First-principles data

According to r2SCAN, La$_3$YAl$_2$ (No. 26) has a spectral width of the indefinite-permittivity range of 0.00 eV and an avg. Im ε$_{inter}$ for λ from 800 to 2500 nm of 41. According to r²SCAN+U, β-MnO2 (P42/mnm) has a rigidity modulus of 118 GPa, a Young's modulus (Y) of 305 GPa, a Poisson ratio (ν) of 0.30, a calculated density of 5.21 g cm⁻³, a hydrostatic bulk modulus of 249 GPa and a universal anisotropy of 4.3. In the lab, it shows a density of 5 g/cm³ (pyrolusite (beta, rutile type), approximate value) and a bulk modulus of 260 GPa (pyrolusite, isothermal). According to r2SCAN, Y$_6$CrO$_{12}$ (No. 148) has a Cr–O nearest-neighbor distance of 1.86 angstrom and an Y–O nearest-neighbor distance of 2.17 angstrom. At the r2SCAN level, Y$_2$Cu$_4$GaSi$_3$ (No. 115) shows a R(450 nm) of 51 %, a R(550 nm) of 50 %, a R(633 nm) of 47 % and a R(650 nm) of 47 %. According to r2SCAN, Ba2SrV2O8 (R3m) has an electron mass m* in the basal (ab) plane of 3.1 mₑ and an electron effective mass along the c axis of 2.6 mₑ. At the r²SCAN+rVV10 level, BaAg$_2$NpBr$_8$ (No. 2) shows an Ag–Br nearest-neighbor distance of 2.60 angstrom, a Np–Br nearest-neighbor distance of 2.74 angstrom and a Ba–Br nearest-neighbor distance of 3.18 angstrom. At the r²SCAN+U level, CrMoO3 (R-3) shows an energy separation to the next valence band of the same spin of 0.14 eV. At the r²SCAN+U level, Ba$_4$FeNbO$_8$ (No. 14) shows a conduction-band density-of-states effective mass of 3.7 mₑ, a conduction band effective density of states N$_c$ at 300 K of 1.8e+20 per cm³, a CB1–CB2 separation within the CBM spin channel of 0.02 eV, a separation between the spin-up and spin-down conduction band minima of 0.07 eV, a m$_h$ of 13 mₑ and a valence band DOS mass of 9.3 mₑ.